| compound | symmetry | theory | formation energy from the elements [eV per atom] |
|---|---|---|---|
| monoclinic C10H6N2O4S2 | P2_1/c | r2SCAN+rVV10 | -0.26 |
| C7H4FO5PZn2 | P21/c | r2SCAN+rVV10 | -0.94 |
| tetragonal Ge2InNd2 | P4/mbm | r²SCAN | -0.84 |
| rhombohedral CsScSe2 | R-3m | r2SCAN+rVV10 | -1.86 |
| tetragonal Mn4P4Ta5 | I4/m | r²SCAN | -0.71 |
| trigonal Cl6ScTlZn | P-31c | r2SCAN+rVV10 | -1.84 |
| rhombohedral F6FeNa2Tl | R3 | r2SCAN+U | -2.65 |
| orthorhombic In2PdY5 | Pbam | r²SCAN | -0.57 |
| tetragonal CoIr3 | I4/mmm | r²SCAN | 0.00 |
| cubic F3HK4 | Pm-3m | r²SCAN | -2.26 |
| orthorhombic FeIr2Si | Cmcm | r²SCAN | -0.40 |
| monoclinic Ca2K3O6Pt | C2/m | r²SCAN | -1.88 |
| rhombohedral Al8Fe9Hf2 | R-3m | r²SCAN | -0.33 |
| monoclinic AuCa4Cu | C2/c | r²SCAN | -0.29 |
| orthorhombic CaInMg2 | Pmmn | r²SCAN | -0.28 |
| hexagonal AuZn4Zr | P6/mmm | r²SCAN | -0.30 |